Simulation summary

Q: What does scalar-relativistic MP2 give for an isolated pair of neutral Rh and Cs atoms (lowest electronic state found, head-on collision, by centre-of-mass energy) (remark: not checked against measurements; far from CCSD(T), as second order isn't enough)?
A: The apsis of the collision at 1 eV is 1.848 angstrom, the apsis of the collision at 3 eV is 1.784 angstrom and the apsis of the collision at 10 eV is 1.648 angstrom.

Task: estimate the scalar-relativistic Hartree-Fock result for the Mg–Hf pair (neutral atoms, isolated) (lowest state identified, atoms colliding head-on, vs. initial relative kinetic energy) (remark: not checked against measurements).
Answer: apsis of the collision at 300 eV 0.757 angstrom, apsis of the collision at 1000 eV 0.536 angstrom and apsis of the collision at 3000 eV 0.3693 angstrom

Task: estimate the scalar-relativistic CCSD(T) result for the F–Bi pair (neutral atoms, isolated) (lowest state identified, atoms colliding head-on, vs. initial relative kinetic energy) (remark: not checked against measurements; lacks spin-orbit coupling, which matters here).
Answer: apsis of the collision at 1 eV 1.565 angstrom, apsis of the collision at 3 eV 1.511 angstrom, apsis of the collision at 10 eV 1.390 angstrom, apsis of the collision at 30 eV 1.220 angstrom and apsis of the collision at 100 eV 0.988 angstrom

Q: What does scalar-relativistic PBE0 give for the Te–Lu pair (neutral atoms, isolated) (lowest state identified, atoms colliding head-on, vs. initial relative kinetic energy) (remark: not checked against measurements)?
A: The apsis of the collision at 1 eV is 2.027 angstrom, the apsis of the collision at 3 eV is 1.953 angstrom, the apsis of the collision at 10 eV is 1.789 angstrom, the apsis of the collision at 30 eV is 1.552 angstrom, the apsis of the collision at 100 eV is 1.251 angstrom and the apsis of the collision at 300 eV is 0.987 angstrom.